First-principles data

With r2SCAN meta-GGA, we obtain for Au (gold) (P-3, #147) a formation energy from the elements of 0.02 eV per atom.

Calculations on LiTaO3 (lithium metatantalate) (Pnma, #62) with r2SCANh yield a calculated energy band gap of 4.07 eV. In experiments on LiTaO3 (R3c), the band gap is 4.8 eV.

With r2SCAN+U, we obtain for Mo2Si2O7 (C2/m, #12) a calculated minimum vertical gap between the valence and conduction bands of 4.12 eV and a calculated SOC-corrected band gap of 4.01 eV.

With r2SCAN+rVV10, we obtain for In4ON3 (P-43m, #215) a G of 43 GPa and an E-modulus of 117 GPa.

With r2SCAN meta-GGA, we obtain for Al2TiO5 (dialuminium titanium pentaoxide) (Pnma, #62) a formation energy from the elements of -3.23 eV per atom. As measured, Al2TiO5 (Cmcm) has a formation enthalpy of -2625.5 kJ/mol (298 K).

With r2SCAN meta-GGA, we obtain for the (110) surface of ScHfB4 (Pmma) a surface energy σ of 3.05 J/m².

With HSE06+D3, we obtain for Pb2Bi2Te3Se2 (P-3m1, #164) a formation energy from the elements of -0.41 eV per atom.

With PBEsol, with HSE06's band energies, we obtain for 2H-MoS2 (P63/mmc) (carriers: electrons) an electron mobility μe along the most favorable axis, from full electron–phonon matrix elements of 290 cm²/(V s), an electron mobility perpendicular to the c axis in a tetragonal, trigonal or hexagonal crystal of 290 cm²/(V s), a mobility of electrons along the unique axis c of a uniaxial crystal of 1 cm²/(V s), a density-of-states-mass-weighted electron mobility of 700 cm²/(V s), an electron momentum scattering time of 71 fs and an abs(S) at ne = 10¹⁸ cm⁻³ (same model) of 530 μV K⁻¹.

With r2SCAN+U, we obtain for Ca2FeMo3O12 (C2/c) a G of 29 GPa and an E-modulus of 79 GPa.

Calculations on Cd3BeSe4 (P-43m) with r2SCAN+rVV10 yield a mass density of 5.47 g/cc, a decomposition energy ΔEd (compound minus competing phases) of 37 meV per atom and a cohesive energy of 3.07 eV per atom.

Calculations on BaCd2Sb2 (Pnma, #62) with r2SCAN meta-GGA yield a G of 18 GPa and an E-modulus of 46 GPa.

With r2SCAN meta-GGA, we obtain for SrPtSb2 (Cmcm, #63) an unscreened plasma frequency ωp from the r²SCAN functional of 4.25 eV, an electrical resistivity of a square nanowire 8 nm wide at room temperature (r2SCAN) of 33.1 μΩ cm, a ρph(77 K) from Ziman's formula with r2SCAN of 8.74 μΩ cm, a Drude mean free time of electrons at room temperature from the r2SCAN functional of 7.0 fs, a r2SCAN phonon-limited TCR at room temperature of 0.340 % per K and a ratio of the largest to the smallest principal resistivity of 5.05.

With r2SCAN meta-GGA, we obtain for Cu64O (Amm2, #38) an intermediate-to-maximum principal plasma frequency ratio of 0.99, a total solar absorptance of a smooth, flat surface of 21 %, a light transmittance τv of a layer of thickness 10 nm under daylight illumination of 37 %, a LSPR quality factor −ε′/ε″ (λ = 633 nm) of 1.10, a power reflection coefficient at 633 nm of 70 % and a polarization-dependent reflectance difference (633 nm) of 0 points.

With r2SCAN meta-GGA, we obtain for a (1 1 0)-oriented ZnInGaGeAs4 surface (I-4, #82) a surface energy σ of 0.67 J/m².

Calculations on YRhSi2 (Cmcm, #63) with r2SCAN+rVV10 yield a formation energy from the elements of -0.99 eV per atom.

Calculations on V9ON8 (P-6m2, #187) (spin-orbit: if heavy) with r2SCAN meta-GGA yield a r2SCAN resistivity of a square wire of width 8 nm at room temperature, including any spin-orbit correction of 28.8 μΩ cm.

Calculations on the (11-21) surface of BaPt5 (P6/mmm) with r2SCAN meta-GGA yield a surface energy σ of 1.47 J/m².

With r2SCAN meta-GGA, we obtain for Cr2PN3 (Cmc21) a largest atom-resolved magnetic moment of 2.85 μB, a spontaneous magnetization of 0.00 T and an energetic preference for ferromagnetism over the lowest-lying alternative ordering of -389 meV per magnetic atom.

With Boltzmann equation in r2SCAN, we obtain for xenotime-type scandium orthoarsenate (temperature: 300) an isotropic average of the lattice thermal conductivity tensor at room temperature (Boltzmann transport, r2SCAN meta-GGA) of 10.19 W/(m·K), a minimum principal component of κph(300 K) from the BTE at the r²SCAN level of 9.41 W/(m·K), a highest-to-lowest directional ratio of lattice thermal conductivity κl at room temperature obtained by solving the BTE with r2SCAN force constants of 1.25, a mean ratio of phonon line width to phonon frequency at room temperature (DFT-BTE, r2SCAN) of 1.60 % and a relative coherence contribution to the lattice thermal conductivity at room temperature (BTE, r2SCAN) of 5.00 %.

Calculations on a (0 0 1)-oriented Pt2GeP2S surface (Pc, #7) with r2SCAN meta-GGA (remark: may be polar) yield a surface energy σ of 1.49 J/m².

Calculations on ScPt2B (P6222, #180) with r2SCAN meta-GGA yield a mass density of 12.29 g/cc, a cohesive energy of 6.40 eV per atom and a Fermi-level density of states of 0.16 per eV per atom.

With r2SCAN meta-GGA, we obtain for L10-ordered MnIr a formation energy from the elements of -0.47 eV per atom.

Calculations on Be3AlPSe3 (Pmn21, #31) with HSE06 hybrid DFT yield a formation energy from the elements of -0.87 eV per atom.

Calculations on Rb4FeCrO8 (Pmn21, #31) with r2SCAN+U yield a bulk elastic modulus of 29 GPa.

With Meep, on r2SCAN with the gap of HSE06, we obtain for orthorhombic bismuth metasilicate (Cmc21, #36) a WGP extinction ratio at 193 nm of 37.4 dB and a wire-grid transmittance T at λ = 193 nm of 22 %.

With HSE06 hybrid DFT, we obtain for In4C6Te5 (P3m1) a calculated minimum vertical gap between the valence and conduction bands of 0.10 eV.

With r2SCAN+U+rVV10, we obtain for Ni6PtO8 (Fm-3m, #225) a G of 88 GPa and an E-modulus of 228 GPa.

With r2SCAN meta-GGA, we obtain for CsSnAs (P63mc) a G of 16 GPa and an E-modulus of 40 GPa.

Calculations on Mg2Hg (R-3m, #166) with r2SCAN, for the best-conducting or the mean polarisation yield a lowest plasmon energy ħω_p (highest-conductivity or averaged polarization) of 9.75 eV.

Calculations on HgGaAlSiAs4 (P222) with HSE06 hybrid DFT yield a calculated energy band gap of 0.55 eV.

With r2SCAN meta-GGA, we obtain for Ba3ZrSnO6 (R-3c, #167) a net magnetic moment μ of 0.00 Bohr magnetons per atom.

Calculations on VB3 (C2/m, #12) with r2SCAN meta-GGA yield a G of 252 GPa and an E-modulus of 580 GPa.